Calculated properties

- Rh3Si4 (Pnma), (011) surface, slab: large: learned potential, on a structure that it relaxed and DFT didn't ΔE_H* (MLFF energy and relaxation, not DFT-relaxed) -0.57 eV, adsorption energy of CO predicted by a machine-learned interatomic potential on its own optimized structure, with no DFT optimization -0.958 eV, E_ads(H) − E_ads(CO) (ML potential energies and geometry, not DFT-relaxed) 0.39 eV
- C1b MnNiSb, (1 1 0)-oriented surface, slab: large: learned potential, on a structure that it relaxed and DFT didn't ΔE_H* (MLFF energy and relaxation, not DFT-relaxed) -0.49 eV, adsorption energy of CO predicted by a machine-learned interatomic potential on its own optimized structure, with no DFT optimization -1.49 eV, E_ads(H) − E_ads(CO) (ML potential energies and geometry, not DFT-relaxed) 1.00 eV
- Hf2Ge (I4/mcm), (1 1 2)-oriented surface: learned potential, on a structure that it relaxed and DFT didn't ΔE_H* (MLFF energy and relaxation, not DFT-relaxed) -1.21 eV, ΔE_O* (MLFF energy and relaxation, not DFT-relaxed) -3.07 eV, ΔE_H* − ΔE_O* (ML potential, geometry relaxed by the same potential and not by DFT) 1.86 eV
- ErNiGa2 (Cmcm), (130) surface: learned potential, on a structure that it relaxed and DFT didn't ΔE_H* (MLFF energy and relaxation, not DFT-relaxed) -0.51 eV, adsorption energy of CO predicted by a machine-learned interatomic potential on its own optimized structure, with no DFT optimization -1.46 eV, E_ads(H) − E_ads(CO) (ML potential energies and geometry, not DFT-relaxed) 0.96 eV